Formula  Space group  Case  Theory  Remark  Result
β-Si3N4(10-10) with NH2 and NH coverages of 4.5 and 4.5 nm⁻²  -  band of the antisymmetric Hf-N stretch of N bonded to two C and Hf (mixed with the rock of CH3 bonded to N; one mode per cell) at the reacting site after the step N-H* + Hf(NMe2)4 → N-Hf(NMe2)3* + HNMe2, cell area 1.3 nm²  rev-vdW-DF2  the product may have lower forms  mean bond distance of the stretching bonds 2.088 Å
zincblende ZnO with 8.33% Ga and 4.17% charge-compensating vacancies on the cation sublattice  -  cell and ions relaxed to zero stress, single Zn42Ga4O48 SQS cell  LDA  not checked against measurements  relative energy (wurtzite phase = 0) 17.1 meV per formula unit
amorphous Hf2Si2O5N2  -  reaction Si-O + NH3 → Si-NH2 + H-O of one molecule with one Si-O bond, at one 1.65 Å bond picked as typical, with the attacked Si bonded to 2 O and 2 N, and the leaving O to 1 Si and 2 Hf at angles of 85° and 133° to the bond  r²SCAN+rVV10  a learned potential made the glass; other bonds change too; includes a lasting rearrangement of the glass  ZPE correction to the energy of the unreacted molecule next to the bond (relative to the free gas and bare glass) 0.18 eV; ZPE-corrected minus uncorrected reaction energy (both measured from the free gas and the empty glass) 0.15 eV
amorphous Ga-Zn oxide (Ga:Zn = 1:2)  -  Ga atom (bonded to 4 O; 3.25 Å from the defect) at an O vacancy holding one H (charge +1; as H on metal; the missing O was bonded to 1 Ga and 3 Zn; nearest metals Zn at 1.7 Å, Zn at 2.3 Å, Zn at 2.5 Å, Zn at 2.6 Å and Ga at 3.3 Å)  HSE06 on r²SCAN geometries  such values missed their lab check; a learned potential made the glass; includes a lasting rearrangement of the glass  nuclear quadrupole coupling constant C_Q of ⁷¹Ga -22.8 MHz
hafnium diboride  P6/mmm  vacancy-mediated Ni diffusion, at a Hf lattice site with a paired Hf vacancy, rich limits bounded by the pure elements or by spontaneously forming vacancies, no competing compounds included  r²SCAN  this method missed its lab check; may not be converged with the cell's size; a lower path may be missing; diffusion in real samples may be far faster  Q with thermal equilibrium vacancies (Hf-rich limit) 9.27 eV; Q with thermal equilibrium vacancies (B-rich limit) 6.06 eV
scandium nitride  Fm-3m  under [111] uniaxial tensile stress  r²SCAN  past the first instability in r2SCAN  relative change in volume ΔV/V0 under 40% tensile strain 39.8 %; relative change in volume ΔV/V0 under 42.5% tensile strain 42.7 %; relative change in volume ΔV/V0 under 45% tensile strain 44.8 %
reaction 7 Al(C2H5)3(g) + [NiCl2]2(g) → Ni2Al3(s) + 4 Al(C2H5)2Cl(g) + 13 C2H4(g) + 13/2 H2(g)  -  -  ωB97M-V with measured sublimation enthalpies and rev-vdW-DF2's formation energy of the solid  this method missed its lab check  reaction enthalpy ΔH at T = 298 K 1.76 eV
germanium  Fd-3m  W on Ge's site at the 90° Shockley partial, Burgers vector 1/6⟨112⟩, line along ⟨110⟩, glide plane (111), core structure: glide set, with the double-period reconstruction, one defect per 16.1 Å of line  HSE06 on r²SCAN geometries  the same calculation in r2SCAN missed its lab check in Si; an electronic state is unsure  binding energy to the dislocation (positive = attractive) for a mid-gap Fermi level, charge state -1 at the core and 0 in the bulk 1.01 eV; segregation energy to the dislocation for charge state 0, sign chosen so that positive means attraction 0.75 eV
amorphous oxide with a metal composition of In:Ga:Zn = 2:1:3  -  In atom (bonded to 5 O; 3.50 Å from the defect) at interstitial H (charge -1; as H on metal; nearest metals In at 1.8 Å, Zn at 2.4 Å, Zn at 2.5 Å, In at 2.8 Å and Zn at 3.0 Å)  LAK on r²SCAN geometries  such values missed their lab check, which had only other elements; a learned potential made the glass; usually not the lowest form at this charge  quadrupole coupling constant C_Q of ¹¹⁵In -152 MHz
HBr adsorbate on zinc-blende ZnS(110) carrying one H2S per outermost Zn, a third of them dissociated (SH + H)  -  undissociated, 0.82 molecules/nm²  r²SCAN+rVV10  at best metastable, as a reacted form is lower in r2SCAN+rVV10  d_min(H···S) for Br-H···S hydrogen bonds donated by the adsorbate 1.98 Å; maximum adsorption-induced Br–H bond length change 0.091 Å
titanium  P6_3/mmc  vacancy-mediated Be diffusion, substituting for Ti, as a complex with a vacant Ti site  PBEsol on r²SCAN geometries  not checked against measurements  migration energy in the (001) plane 0.99 eV; upper bound on the migration barrier for three-dimensional diffusion 1.17 eV; peak energy of the highest impurity–vacancy exchange step, measured from the most strongly bound impurity–vacancy pair 0.99 eV; binding energy of the solute–vacancy pair (positive values mean binding) 0.01 eV
zinc blende ZnO with Se on 8.33% of the anion sites  -  stress-free, Zn48O44Se4 cell  PBEsol  not checked against measurements  unit-cell dimension a 4.629 Å